Y4C6N2(N2)3(CN2)6 (P1); r2SCAN+rVV10; density 2.70 g/cm³; energy relative to the most stable decomposition products 91 meV/atom; cohesive energy (E_coh) 6.23 eV per atom; Fermi-level density of states 0.06 per eV per atom
TlPr2MnTe5 (Pmmn); DFT (r2SCAN); density 6.57 g/cm³; energy relative to the most stable decomposition products 50 meV/atom; Fermi-level density of states 0.07 per eV per atom
Ti4RuGe (C2/m); DFT (r2SCAN); density 6.39 g/cm³; energy relative to the most stable decomposition products 75 meV/atom; cohesive energy (E_coh) 5.37 eV per atom; Fermi-level density of states 0.57 per eV per atom
MgCrP (R-3m); DFT (r2SCAN); density 3.32 g/cm³; energy relative to the most stable decomposition products 205 meV/atom; cohesive energy (E_coh) 3.25 eV per atom
NbRuWTe6 (P21); r2SCAN+rVV10; density 7.86 g/cm³; energy relative to the most stable decomposition products 37 meV/atom; cohesive energy (E_coh) 4.42 eV per atom; Fermi-level density of states 0.26 per eV per atom
Ba2Ru2ZnSb4 (P4/nmm); DFT (r2SCAN); density 7.13 g/cm³; energy relative to the most stable decomposition products 156 meV/atom; cohesive energy (E_coh) 3.69 eV per atom; Fermi-level density of states 0.54 per eV per atom
Ba3MoO5 (I4/mcm); DFT (r2SCAN); density 5.98 g/cm³; energy relative to the most stable decomposition products 133 meV/atom; cohesive energy (E_coh) 5.47 eV per atom
YRuO6Cl (Pc); r2SCAN+rVV10; density 3.94 g/cm³; cohesive energy (E_coh) 4.77 eV per atom
ZnAlGeN3 (P61); DFT (r2SCAN); density 5.19 g/cm³; energy relative to the most stable decomposition products 20 meV/atom; cohesive energy (E_coh) 4.63 eV per atom
MgPtMoO6 (P-1); DFT (r2SCAN); density 6.99 g/cm³; energy relative to the most stable decomposition products 58 meV/atom; cohesive energy (E_coh) 5.15 eV per atom
Cs3Au3Bi2 (C2/c); DFT (r2SCAN); density 7.00 g/cm³; energy relative to the most stable decomposition products 43 meV/atom; cohesive energy (E_coh) 2.53 eV per atom
titanium(IV) oxide (P-31m); DFT (r2SCAN); density 4.34 g/cm³; cohesive energy (E_coh) 6.69 eV per atom; vs experiment: TiO2 (phase not stated): density = 4.25 g/cm³ (theoretical density), cohesive energy = 435 kcal/mol, or 6.29 eV per atom
Y2AgCuO4 (Pmm2); DFT (r2SCAN); density 6.51 g/cm³; energy relative to the most stable decomposition products 67 meV/atom; cohesive energy (E_coh) 5.84 eV per atom; Fermi-level density of states 0.06 per eV per atom
W2Re3Os4B (P-6m2), without spin polarization; DFT (r2SCAN); density 20.38 g/cm³; cohesive energy (E_coh) 7.64 eV per atom; Fermi-level density of states 0.573 per eV per atom
CoWO3(SeO4) (Cm); r2SCAN+U+rVV10; density 5.23 g/cm³; energy relative to the most stable decomposition products 205 meV/atom
Co3SnSi (P-6m2); DFT (r2SCAN); density 7.89 g/cm³; energy relative to the most stable decomposition products 122 meV/atom; cohesive energy (E_coh) 4.49 eV per atom; Fermi-level density of states 0.29 per eV per atom
NiHfS3 (C2/m); r2SCAN+rVV10; density 5.51 g/cm³; energy relative to the most stable decomposition products 135 meV/atom; cohesive energy (E_coh) 5.32 eV per atom; Fermi-level density of states 0.33 per eV per atom
Cs4TlCl6 (P4/mnc); r2SCAN+rVV10; density 4.05 g/cm³; energy relative to the most stable decomposition products 70 meV/atom; cohesive energy (E_coh) 3.17 eV per atom
Ge6Sb (R-3m); DFT (r2SCAN); density 5.26 g/cm³; energy relative to the most stable decomposition products 34 meV/atom; cohesive energy (E_coh) 3.65 eV per atom
gillespite II (BaFeSi4O10); r2SCAN+U; density 3.41 g/cm³; energy relative to the most stable decomposition products -1 meV/atom; vs experiment: BaFeSi4O10 (gillespite, P4/ncc): density = 3.4 g/cm³ (X-ray density)
Mn2Fe (I4/mmm); DFT (r2SCAN); density 7.06 g/cm³; cohesive energy (E_coh) 3.66 eV per atom; Fermi-level density of states 0.718 per eV per atom
ZrO2 (P-62m); DFT (r2SCAN); density 6.83 g/cm³; cohesive energy (E_coh) 7.41 eV per atom; vs experiment: ZrO2 (monoclinic, P21/c): density = 5.65 g/cm³; ZrO2 (phase not stated): cohesive energy = 7.573 eV per atom (heats of formation)
Ca5CAs2 (P21/c); DFT (r2SCAN); density 2.99 g/cm³; energy relative to the most stable decomposition products 63 meV/atom; cohesive energy (E_coh) 3.84 eV per atom
GeV3OS4 (Amm2); r2SCAN+rVV10; density 4.46 g/cm³; energy relative to the most stable decomposition products 249 meV/atom; cohesive energy (E_coh) 4.89 eV per atom; Fermi-level density of states 0.32 per eV per atom
LiLa4ScTiO10 (P21); DFT (r2SCAN); density 5.97 g/cm³; energy relative to the most stable decomposition products 23 meV/atom; cohesive energy (E_coh) 6.76 eV per atom
CuAuVO5 (C2/m); r2SCAN+U; density 5.73 g/cm³
GaSnTaS5 (P1), no spin; r2SCAN+rVV10; density 4.87 g/cm³; cohesive energy (E_coh) 4.60 eV per atom; Fermi-level density of states 0.267 per eV per atom
MgNiGe3As4 (P21); r2SCAN+rVV10; density 5.62 g/cm³; energy relative to the most stable decomposition products 275 meV/atom; cohesive energy (E_coh) 3.45 eV per atom; Fermi-level density of states 0.33 per eV per atom
LiLaGe (P63mc); DFT (r2SCAN); density 5.12 g/cm³; energy relative to the most stable decomposition products 12 meV/atom; cohesive energy (E_coh) 3.90 eV per atom; Fermi-level density of states 0.06 per eV per atom
V7Mn5C4 (P4/mmm); DFT (r2SCAN); density 6.30 g/cm³; cohesive energy (E_coh) 5.34 eV per atom; Fermi-level density of states 0.451 per eV per atom
chromium(III) phosphide (Pnma); DFT (r2SCAN); density 4.95 g/cm³; energy relative to the most stable decomposition products -95 meV/atom; cohesive energy (E_coh) 4.01 eV per atom; Fermi-level density of states 0.21 per eV per atom; vs experiment: density = 5.49 g/cm³ (X-ray)
AuIrO4 (P-1); DFT (r2SCAN); density 10.14 g/cm³; energy relative to the most stable decomposition products 107 meV/atom; cohesive energy (E_coh) 4.08 eV per atom